Computed values

zincite (OZn), defect pair of interstitial lithium and sodium at the zinc position, charge 0, atom: O with 1 Li at 1.87 Å, 3 Zn at 1.97 to 1.99 Å and 1 Na at 2.25 Å, 1.9 Å from the defect / r2SCAN meta-GGA / QTAIM atomic charge of O in the ground state: -1.34 e / change in O Bader charge relative to the perfect crystal: -0.07 e
bare cubic TaN(100), distorted, N atom (bonded to Ta of the surface) of adsorbed atomic N, coverage 0.65 per nm² / PBEsol ΔSCF on r²SCAN+rVV10 geometries (remark: not checked against measurements; the thin slab distorts; the surface is metastable, as it has a lower form; the slab is probably too thin, so it may be 0.4 eV off; a bond of the surface opens) / N 1s BE shift from N with 3 bonded H neighbors in NH3 vapor (WF of the adsorbate-free surface added): -7.01 eV
the reaction AlH(CH3)2* → Al(CH3)2* + H* on Al/Ir-terminated IrAl(110) precovered with 15.6 Ir per nm², 1.02 nm² cell / harmonic transition-state theory on RPBE//rev-vdW-DF2 / log10 of the reactive sticking probability at 300 °C: 0.0
gaseous SiF3(hmds), name: (bis(trimethylsilyl)amino)trifluorosilane / ωB97X-D3(BJ) / distance from central Si to ligand F: 1.586 angstrom / distance from central Si to ligand N: 1.674 angstrom / smallest F-Si-F angle (at the central atom): 105 degrees / largest F-Si-F angle (at the central atom): 106 degrees / smallest F-Si-N angle (at the central atom): 111 degrees / largest F-Si-N angle (at the central atom): 114 degrees
adsorbate-free 4H-SiC(11-20), etch step Cl2(g) → 2 Cl (each on 1 Si) (Cl2 breaking its Cl-Cl bond), simulation cell with a 1.07 nm² cross-section parallel to the surface / RPBE//r²SCAN+rVV10 (remark: not checked against measurements; the path was followed in a higher electronic state) / E(product) − E(separated reactants): -3.16 eV
polar orthorhombic (Pca21) HfO2 with Tm on 6.25% of the cation sites and compensating vacancies on 1.56% of the O sites, zero external stress, single Hf30Tm2O63 SQS cell, lowest-lying free (unconstrained) switching path found, 32-f.u. cell / HSE06 on r²SCAN+rVV10 geometries (remark: 4f levels left out) / computed energy gap (at the transition state): 4.9 eV
clean Ag(111), ordered monolayer of the phosphonic acid C11H23O3P (R-PO(OH)2 → RPO3H* + ½ H2, R = undec-10-enyl), 3.47 × 10¹⁴ molecules/cm², 1 per cell / BEEF-vdW on rev-vdW-DF2 geometries (remark: this kind of calculation missed its lab check; such changes were mostly too negative) / ΔΦ: -0.19 eV
bare InP(110), etch step *PH2 + *PH → *P + PH3(g) (PH3 forming from PH2 and a neighbouring PH; once the site has reacted with 3 HCl), 1.47 nm² cell / ωB97M-V//r²SCAN+rVV10 (remark: not checked against measurements; other bonds change too; the initial surface may have a lower form; the reference surface relaxed to a lower form) / reaction energy to separated products at the most favorable site found: 0.92 eV
non-crystalline Si2N2O, reaction Si-N + CH3OH → Si-OCH3 + H-N of one molecule with one Si-N bond, at a typical 1.72 Å bond making Si–N–Si angles of 118° and 128°, target Si bonded to 4 N, leaving N to 3 Si / r²SCAN on r²SCAN+rVV10 geometries (remark: barely checked against measurements; a learned potential made the glass; other bonds change too; probably about 0.2 eV too low, to judge by coupled cluster on molecules; the attacked bond doesn't fully break) / energy of the transition state with respect to the separated reactants (free molecule and glass): 3.83 eV / activation energy relative to the molecule's lowest-energy state next to the bond: 0.65 eV
a-InZnO (In:Zn = 1:2), O atom (of a hydroxyl; neighbours In at 2.09 Å (which has 5 O), In at 2.17 Å (6 O); H at 0.980 Å; 0.98 Å from the defect) at interstitial H (charge +1; as a hydroxyl; nearest metals Zn at 2.3 Å, In at 2.6 Å, In at 2.8 Å, In at 2.9 Å and Zn at 3.2 Å), broadened by 1 eV, energy scale aligned to the experimental peak of ZnO / LAK with a full core hole on r²SCAN geometries (remark: such values missed their lab check; a learned potential made the glass) / leading-edge position of the O K-edge XAS at σ_abs = 0.25 Mb: 533.25 eV / centroid energy of the O K-edge absorption spectrum between 528 and 548 eV: 539.07 eV / energy of the 1st of 2 peaks in the oxygen K-edge X-ray absorption spectrum: 536.3 eV / hν at the 2nd of 2 O K-edge absorption maxima: 538.9 eV
reaction Rh(C2H4)2(Cp)* → Rh(C2H4)2* + (Cp)* on Rh(111) precovered with 1.9 (Cp) per nm², 1.57 nm² of surface per periodic cell / harmonic transition-state theory on optB88-vdW//rev-vdW-DF2 (remark: the same calculation in rev-vdW-DF2 missed its lab check on clean surfaces' barriers; any barrier to entering the layer is left out; only an estimate, as no saddle converged; may be too fast, as any rise to the separated fragments isn't counted) / base-10 logarithm of the reaction probability per incident gas molecule at 300 °C, if not blocked by the layer: -2.0
monoclinic Al7N8Sc (Cm), lead at the aluminum position, chemically ordered alloy, host site 2a with 4-fold N coordination, d_avg = 1.91 Å, in the growth limit that most favors the defect, μ_Pb = 0 eV and μ_Al = -2.23 eV vs. the elements / r²SCAN with HSE06 band edges (remark: the host itself is unstable; the chemical potentials are unsure; not converged with the cell's size; not checked against measurements) / formation energy (charge +1, Fermi level at VBM): 1.14 eV / formation energy (charge 0, Fermi level at VBM): 4.20 eV / formation energy (charge -1, Fermi level at VBM): 7.62 eV / formation energy (charge -2, Fermi level at VBM): 12.86 eV / formation energy (charge -3, Fermi level at VBM): 18.43 eV / defect formation energy at mid-gap: 3.81 eV
InGaZnO4 (amorphous, low density, 5.24 g/cm³), H atom (neighbours Zn at 1.62 Å (which has 2 O), Zn at 1.69 Å (3 O); nearest O at 2.60 and 2.69 Å) at an O vacancy with one H 2.4 Å away (charge -1; as H on metal; the missing O was bonded to 1 Ga and 2 Zn; the metals nearest to the vacant site are Zn at 1.5 Å, Ga at 1.6 Å, Zn at 1.6 Å, Zn at 3.5 Å and Ga at 3.6 Å) / r2SCAN meta-GGA (remark: such values missed their lab check, which had only other elements; a learned potential made the glass; metals trap two of the electrons, and in HSE06 such forms are almost never as stable as charge +1) / ²H NMR quadrupolar coupling parameter C_Q: 0.079 MHz / asymmetry parameter η of the electric field gradient tensor: 0.18
zinc blende AlAs (F-43m), defect pair of a missing arsenic atom and carbon at the arsenic position, charge 0, Cs symmetry, local vibrational mode: the 3rd highest of 11 found about its light atoms, mainly a stretch of Al-C / r2SCAN meta-GGA (remark: the defect has a further local mode, which wasn't calculated) / vibrational frequency in the harmonic approximation: 579 cm⁻¹ / harmonic wavenumber for a supercell of 64 lattice sites with single-k-point sampling: 576 cm⁻¹ / ω_harm (¹²C → ¹³C at the defect's C): 561 cm⁻¹
amorphous In-Ga-Zn oxide (In:Ga:Zn = 1:2:1), O atom (bonded to 1 In, 2 Ga and 1 Zn at 1.94 to 2.27 Å), defect-free, quenched sample 7 / HSE06 on r²SCAN geometries (remark: such values missed their lab check; a learned potential made the glass) / C_Q(¹⁷O): 1.22 MHz
extra Pt atom in OSG (SiCOH) in which one quarter of the bridges are CH2, q = -1 e, Fermi level in mid-gap, arithmetic mean over the global-minimum sites of the cells / DD-PBE0 on r²SCAN geometries (remark: not checked against measurements; the glass is a bond-switching model) / solution energy with a gas-phase Pt atom as reference: -0.06 eV
tetragonal rutile O2Sn, technetium at the tin position, minimum-energy configuration at every charge state / r2SCAN meta-GGA (remark: the supercell may bias an open shell's anisotropy; not checked against measurements) / slope of the defect formation energy versus biaxial strain in the (001) plane (tensile positive) for charge state 0: 40 meV/% / slope of defect formation energy vs. axial tensile strain, uniaxial stress in the [100] direction, q = 0: 8 meV/%
cubic Y2O3 (Ia-3), Hf on Y's site next to interstitial H, in its lowest form at each charge / HSE06 hybrid DFT (remark: not checked against measurements) / lowest principal value of the force dipole tensor at defect charge q = 0 (positive when it dilates the crystal): -6.6 eV / middle principal value of the elastic dipole tensor P_ij at q = 0 (positive = expands the crystal): -4.6 eV / highest principal component of the elastic dipole tensor, P_max (charge state 0, positive for expansion of the host): -2.2 eV
vacancy on the Si site near the interface of SiO2 and relaxed Si0.5Ge0.5 (001), 8.9 Å deep in Si0.5Ge0.5 from interface 2, site coordinated by 2 Ge and 2 Si / HSE06 hybrid DFT (remark: one site in one model) / net spin magnetic moment in charge state -3: 1 μ_B / min. Si-Ge distance across vacancy (charge state -3): 3.03 angstrom / highest Hirshfeld atomic spin density, on Si, q = -3: 0.28 μ_B
the aqueous cleavage of the Ta-N bond of TaO(OH)2-NHTaO(OH)2 (a cluster model of the oxidised surface of a nitride of Ta) by H3PO4, 3 further explicit waters, etchant at 1 mol/L, a path on which the metal first binds the new group / LC-ωPBE-D3(BJ)/SMD//B3LYP-D4 (remark: this method missed its lab check; no saddle was found, so a constrained structure stands in for it; includes the metal's uptake of water; the metal may hold too few waters; forms with a further bridge, which can be much lower, were left out) / Gibbs free energy of TS3 (Ta-N bond cleavage) relative to the separated reactants at 25 °C: -116.8 kJ/mol
β-N4Si3, palladium at the silicon position, charge 0, spin 1, about C1 symmetry, nucleus: N with 2 Si at 1.69 Å and 1 Pd at 1.95 Å, 1.95 Å from the atom with the most spin / r²SCAN on HSE06 geometries (remark: the ground state is unsure; the sign means little, as η is near 1) / e²Qq/h (¹⁴N): -1.94 MHz
Ru(chd) adsorbed on Ru(10-15) precovered with 13.3 O per nm², 1.35 nm² cell, chd: 1,3-cyclohexadiene / RPBE//rev-vdW-DF2 (remark: the same calculation in rev-vdW-DF2 missed its lab check on clean surfaces; the layer rearranges into a higher form than its reference, and a lower one may exist; the search may have missed a lower arrangement of the layer) / formation energy (reference species: Ru(s), CH4(g), H2(g)): 7.49 eV
gaseous Gd(hmds)(C5Me5)2, from the crystal structure (P-3, Z = 6, primitive cell), La-analogue packing assumed (hypothetical) / rev-vdW-DF2 / dipole moment μ: 1.91 D / mean Gd-N bond length: 2.292 angstrom / mean Gd-C bond length: 2.715 angstrom
non-crystalline In–Ga–Zn oxide with [In]:[Ga]:[Zn] = 2:1:2, In atom (neighbours O at 2.05, 2.08, 2.18 and 2.24 Å; H at 2.23 Å; nearest metal In at 3.13 Å; 1.89 Å from the defect) at an O vacancy with one H 3.6 Å away (charge 0; as H on metal; the missing O was bonded to 1 In, 1 Ga and 1 Zn; the metals nearest to the vacant site are In at 1.9 Å, In at 2.0 Å, In at 2.1 Å, In at 3.3 Å and In at 3.8 Å) / r2SCAN meta-GGA (remark: not checked against measurements; a learned potential made the glass; this method's Ga and In couplings were 30 to 70% too small in two measured radicals; the isotropic part lacks core polarization; this form is never the stable one in HSE06) / Fermi contact term for ¹¹⁵In: 692 MHz / ¹¹⁵In hyperfine coupling tensor principal component (smallest in magnitude): 633 MHz / ¹¹⁵In A-tensor principal value (middle by absolute value): 647 MHz / principal value of A(¹¹⁵In) with the largest magnitude: 796 MHz